{"compound": "free-standing 2H-MoTe₂ monolayer containing Cr_Mo beside V_Te", "method": "r²SCAN+rVV10", "remark": "such values missed their lab check", "(-/2-) CTL above the VBM [eV]": 1.28, "(-/2-) CTL below the CBM [eV]": -0.11, "position of the -1/-2 defect transition level relative to E_vac [eV]": -3.79}
{"compound": "perovskite CaTiO₃:Hf (3 Hf_Ti per 8 f.u.)", "system": "single quasirandom configuration, fully relaxed at zero pressure", "method": "LDA", "remark": "not checked against measurements", "relative energy ΔE referenced to 0.625 perovskite CaTiO₃ and 0.375 perovskite CaHfO₃ [meV per formula unit]": 69.4}
{"compound": "the aqueous conversion of [Si(C3H2O4)2(OH)(H2O)]⁻ (octahedral, singlet, ligand bound by 4 carboxyl O) to [Si(C3H2O4)(C3H3O4)(OH)2]⁻ (trigonal bipyramidal, singlet, ligand bound by 3 carboxyl O, protonated at carboxyl O)", "system": "balanced by liquid water; ligand, in any protonation state: malonate", "method": "LC-ωPBE-D3(BJ)/SMD//B3LYP-D4 with no outer waters", "remark": "not checked against measurements", "standard ΔG at 25 °C [kJ/mol]": -9.3}
{"compound": "P21/c Hf₀.₅Zr₀.₅O₂ co-doped with 12.5% Al and 6.25% Ce on the cation sublattice, charge-compensated by vacancies on 3.12% of O sites", "system": "unstressed, disorder represented by a single Hf₁₃Zr₁₃Al₄Ce₂O₆₂ quasirandom cell", "method": "r2SCAN", "remark": "not checked against measurements", "smallest pseudocubic lattice constant [Å]": 5.115, "pseudocubic lattice parameter b_pc, with a_pc ≤ b_pc ≤ c_pc [Å]": 5.151, "longest pseudocubic lattice parameter [Å]": 5.317}
{"compound": "(0001) face of alpha-quartz SiO₂ bearing 9.7 geminal silanols per square nanometer", "system": "etch step (*O)SiF3 + NH3(g) → *OH + SiF3(NH2)(g) (NH3 breaking the last Si-O back bond; once the site has reacted with 1 HF), periodic slab with a lateral area of 1.44 nm²", "method": "HSE06-D3(BJ)//r²SCAN+rVV10 with a CCSD(T) cluster correction", "remark": "r2SCAN+rVV10 missed its lab check on barriers; a higher saddle may lie on the way", "E(TS) − E(adsorbed reactants) [eV]": 1.48, "E_TS (relative to separated reactants) [eV]": 0.72, "activation barrier in the backward direction from an intermediate [eV]": 0.58}
{"compound": "Ag_6/TiC(100) (clean surface)", "system": "non-reacted adsorption configuration", "method": "PBEsol", "remark": "the same calculation in r2SCAN+rVV10 missed its lab check", "energy of the heaped or upright form less the flat-lying form [eV]": -0.19}
{"compound": "In-Zn-O in the amorphous phase (In:Zn at. ratio 1:3)", "system": "In atom (bonded to 6 O at 2.16 to 2.34 Å), non-defective cell, melt-quench realization 4", "method": "r²SCAN with semicore states", "remark": "such values missed their lab check, which had only other elements; a learned potential made the glass", "C_Q (e²qQ/h) of ¹¹⁵In [MHz]": 131}
{"compound": "NiAs2", "space_group": "Pbca", "system": "r2SCAN structure, axes a < b < c", "method": "PBEsol + Boltzmann transport with a constant mean free path", "remark": "the same calculation in r2SCAN missed its lab check", "single-band carrier concentration at 295 K from the absolute value of the mean R_H [×10²² cm⁻³]": 1.17, "Hall-effect mobility at 295 K per nm of carrier mean free path [cm² V⁻¹ s⁻¹]": 1.19}
{"compound": "gas-phase dissociation isoprene → CH2CHCCH2 + CH3", "system": "parent molecule: 2-methyl-1,3-butadiene", "method": "CCSD(T)//ωB97X-D3(BJ)", "remark": "not checked against measurements", "BDE(0 K) [eV]": 3.91}
{"compound": "AlH3(NMe3) adsorbed on Ru(0001), with a quarter layer of O in hcp hollows (2×2)", "system": "coverage 0.99 per nm², intact", "method": "r²SCAN+rVV10", "remark": "at best metastable, as a reacted form is lower in r2SCAN+rVV10", "net charge of the adsorbed species by Bader partitioning [e]": 0.41, "Φ(with adsorbate) − Φ(without adsorbate) [eV]": -1.15}
{"compound": "β-Ga₂O₃:Hf (C2/m, [Hf] = 9.5×10²⁰ cm⁻³, on 2.5% of Ga sites)", "system": "periodically repeated neutral dopants, site with 6 O neighbors, r2SCAN lattice constants of the pristine host, no SOC", "method": "LAK on r²SCAN geometries", "remark": "not checked against measurements", "E_F − E_C (undoped host with the same number of electrons in jellium) [eV]": 1.026}
{"compound": "dissociative electron ionisation of isolated Ga(NH₂) (products: Ga⁺, NH₂, 2 e⁻)", "method": "CCSD(T)//ωB97X-D3(BJ)", "remark": "not checked against measurements", "E_th (thermochemical, 0 K) [eV]": 9.67}
{"compound": "polar o-HfO₂ co-doped on the cation sublattice with Y (6.25%) and Ta (6.25%)", "system": "(001) growth plane, -2% biaxial strain, disorder represented by a single quasi-random Hf₂₈Y₂Ta₂O₆₄ supercell", "method": "PBEsol", "remark": "not checked against measurements", "a [Å]": 5.130, "b lattice parameter [Å]": 4.929, "c [Å]": 5.124}
{"compound": "cation-deficient wurtzite GaN with 4.17% of cation sites vacant to compensate Ti on 12.5% of cation sites", "system": "zero stress, one Ga₄₀Ti₆N₄₈ special quasirandom structure (SQS), single-domain", "method": "PBEsol", "remark": "the same calculation in r2SCAN+rVV10 missed its lab check", "piezoelectric charge constant d33 [pm/V]": 4.3, "piezoelectric charge constant d31 [pm/V]": -1.8, "piezoelectric charge constant d15 [pm/V]": -3.0, "effective piezoelectric coefficient d33,f of a clamped film along c [pm/V]": 3.14}
{"compound": "m-hafnium dioxide", "system": "interstitial Ta atom (Taᵢ), charge +2, spin 1/2, about C1 symmetry, nucleus: O with 1 Ta at 2.12 Å and 4 Hf at 2.13 to 2.44 Å, 2.12 Å from the atom with the most spin", "method": "HSE06", "oxygen-17 hyperfine interaction tensor eigenvalue closest to zero [MHz]": -3.44, "¹⁷O HFC principal value A_ii (second largest in magnitude) [MHz]": -4.07, "principal component of A(¹⁷O) with the largest absolute value [MHz]": -11.9, "core-polarization contribution to the ¹⁷O isotropic hyperfine coupling constant [MHz]": 1.63}
{"compound": "Cd1 Li2 Pb1", "space_group": "Fm3̄m, cubic", "system": "r²SCAN geometry", "method": "HSE06", "average Fermi velocity [×10⁵ m/s]": 12.0}